First-principles data

Compound & System & Theory & Shortest V–C interatomic distance [Å] & Shortest V–Cl interatomic distance [Å] \\
\hline
gaseous V(tBu)Cl3⁻ & triplet, rearranged, anion of: (tert-butyl)trichlorovanadium & ωB97X-D3(BJ) & 2.049 & 2.271 \\